Calculated properties

PBE run on Nb₂WTaMo (space group Amm2) finished: formation energy = -0.09 eV/atom
PBEsol run on Al5PAs4 (space group I-4m2), (100) surface, 8.0 Å film finished: theoretical smallest direct gap = 1.512 eV
PBE run on KLaHf₂O₆(100) slab (space group I4̄2m), 5.7 Å film finished: theoretical smallest direct gap = 3.910 eV
r2SCAN+rVV10 run on NbMoS₄ (space group Cm), 2D sheet, 2 layers finished: density of states within about 0.2 eV of the Fermi level = 0.477 states/eV per atom
PBEsol run on VSiC₂(112̄0) slab (space group R3m), 7.7 Å film finished: surface energy = 2.32 J/m2
r2SCAN run on Pb₄CdTe₅ (space group I4/m) finished: lattice constant a = 10.16 Å, lattice constant c = 6.502 Å
LAK run on ScIn₂Al₃Mg₃O₁₂ (space group Cm) (remark: doubtful: it includes the strain energy of another functional's geometry) finished: formation energy = -2.98 eV/atom
PBE run on Al6C3N2 (space group R-3m), Si substituting for N, 1 in 6 finished: lattice constant a = 3.322 Å, lattice constant c = 41.33 Å, mean distance from the doped site to its 4 nearest neighbours = 2.347 Å, change in volume per atom = 4.974 %